Formula; Case; Theory; Remark; Result
amorphous In-Zn oxide (In:Zn = 1:5); "Zn atom (bonded to 4 O; 3.41 Å from the defect) at an O vacancy (charge 0; the missing O was bonded to 1 In and 3 Zn; nearest metals Zn at 1.6 Å, Zn at 2.1 Å, Zn at 2.3 Å, In at 2.6 Å and Zn at 3.3 Å)"; r2SCAN meta-GGA; "such values missed their lab check; a learned potential made the glass"; "quadrupole coupling C_Q of ⁶⁷Zn 12.8 MHz; field-gradient asymmetry η 0.49"
quartz-type GeO2; Y substitutional on Ge paired with an Y substitutional on Ge, charge 0, atom: Y with 7 O at 2.10 to 3.02 Å, part of the defect; PBEsol ΔSCF on r2SCAN geometries; such values missed their lab check, which had only other elements; core-level Y 3d binding-energy shift (relative to Y on Ge's site at charge -1) 1.91 eV
CoCl2(10-14) with an extra CoCl2 formula unit; reaction Co* + THF(g) → Co(THF)* at the added Co atom (originally bonded to 4 Cl), 1.49 nm² cell; HSE06-D3(BJ)//r2SCAN+rVV10; not checked against measurements; reaction energy of the ligand's uptake -1.26 eV
a shorted capacitor of polar (Pca21) ZrO2 (001) between W(110) electrodes; 8 cation planes thick, bcc W strained to fit the film, abrupt single-domain model, polarization counted from cubic fluorite, with 1/2 O removed and 1/2 N added for each outermost cation at its top interface, polarized toward the top interface; PBEsol with a finer k-mesh on r2SCAN+rVV10 geometries; the same calculation in HSE06 missed its lab check; "electron barrier (interface that the polarization points away from) 1.28 eV; electron barrier (interface that the polarization points toward) 1.12 eV; hole barrier (interface that the polarization points away from) 2.58 eV; hole barrier (interface that the polarization points toward) 2.74 eV"